Calculated properties

Compound  Symmetry  System  Functional  Remark  Result
butanal adsorbed on amorphous Al2O3 with 7.2 OH per nm²  -  coverage 0.90 per nm², intact  r2SCAN+rVV10  one small patch, and a learned potential made the glass; the surface is metastable, as it has a lower form  shortest O_ads–Al_surf bond distance 1.99 Å; largest Δr(C–O) upon adsorption 0.024 Å; largest C-C bond length change upon adsorption -0.021 Å; largest Δr(C–H) upon adsorption -0.016 Å
hydrogen interstitial (H_i) in a-In-Ga-Zn-O with In:Ga:Zn = 5:1:3  -  -  DD-PBE0  a learned potential made the glass; not checked against measurements; in r2SCAN it would probably ionise first at some sites; a larger cell would probably lower r2SCAN's barrier at some sites  standard deviation over sites of the lowest single-hop migration barrier for H moving between metal atoms, charge state -1 0.35 eV
HfO2  Pca21  B on Hf's site  r2SCAN with HSE06 band edges  the carriers may be the host's own; a charge may not be stable; the host's gap may be too narrow; the carriers probably lie mostly on the host's atoms; this method missed its lab check  (3+/2+) CTL above the VBM 0.56 eV; (3+/2+) CTL below the CBM 5.52 eV; (2+/1+) CTL above the VBM 0.68 eV; (2+/1+) CTL below the CBM 5.40 eV
CHCHCHCHCHO adsorbed on Co(0001)  -  -  rev-vdW-DF2  -  smallest bond length between C of the adsorbate and Co of the surface 1.94 Å; smallest bond length between H of the adsorbate and Co of the surface 1.84 Å; smallest bond length between O of the adsorbate and Co of the surface 1.94 Å; longest intra-adsorbate C-C bond length 1.45 Å; maximum C–H bond distance in the adsorbate 1.16 Å; C–O bond length in the adsorbate 1.31 Å
reaction Al(C2H5)(Cp)* → Al(C2H5)* + (Cp)* on Al/Ni-terminated NiAl(110)  -  -  rev-vdW-DF2  this method puts whole depositions too far uphill  reaction energy with each species adsorbed separately -0.12 eV
P42/nmc-phase ZrO2 with 6.25% Al and 3.12% Ce cation substitution, compensated by vacancies on 1.56% of the O sites  -  stress-free, one quasi-random Zr29Al2CeO63 cell  DFT (PBEsol)  not checked against measurements; the tetragonal cell is distorted, and is tetragonal only on average  calculated E_gap (counting any defect levels) 2.2 eV
(Zn, Hf)-codoped w-GaN with Zn on 16.7% and Hf on 16.7% of cation sites  -  (0001) film at 0% biaxial strain, one quasi-random Ga32Zn8Hf8N48 cell  r2SCAN+rVV10  not checked against measurements  static dielectric constant in the c-plane, strain-clamped 10.72; static dielectric constant parallel to c at constant strain, ε∥^S 13.39
Ir adatom on fcc Ir(331)  -  ideal cut  DFT (PBEsol)  not checked against measurements  energy of formation relative to the bulk 0.85 eV
the gas-phase reaction [Sn(OMe)4]2 → 2 Sn(OMe)4  -  -  ωB97M(2)//PBE0-D3(BJ)  not checked against measurements  ΔH_diss(298 K) 149.4 kJ mol⁻¹
isolated system of one neutral arsenic atom and one neutral tin atom  -  lowest electronic state found, relative to the separate atoms  scalar-relativistic PBE0  not checked against measurements  interatomic potential energy U(r) at r = 2.2 Å -2.151 eV
amorphous gallium-zinc oxide (5:1 Ga:Zn)  -  O atom (bonded to 3 Ga; to 2 Ga and 1 Zn without the defect; 3.12 Å from the defect) at an O vacancy (charge 0; the missing O was bonded to 3 Ga; nearest metals Ga at 1.6 Å, Ga at 1.6 Å, Ga at 2.3 Å, Ga at 3.3 Å and Ga at 3.7 Å)  LAK on r2SCAN geometries  such values missed their lab check; a learned potential made the glass; the sign means little, as η is near 1  ¹⁷O quadrupolar coupling constant C_Q 4.07 MHz
amorphous In-Ga-Zn-O (In:Ga:Zn = 3:1:2)  -  O atom (bonded to 2 In and 1 Zn; 3.07 Å from the defect) at an O vacancy (charge 0; the missing O was bonded to 1 In and 3 Zn; nearest metals In at 1.7 Å, Zn at 2.0 Å, Zn at 2.3 Å, Zn at 2.5 Å and Zn at 3.4 Å)  r2SCAN meta-GGA  not checked against measurements; a learned potential made the glass; it may ionize in a larger cell; with the core hole its sign may differ  initial-state oxygen 1s core-electron binding energy minus its mean value in the film without defects -0.03 eV; O 1s binding energy shift in the initial-state approximation, relative to the same atom without the defect -0.06 eV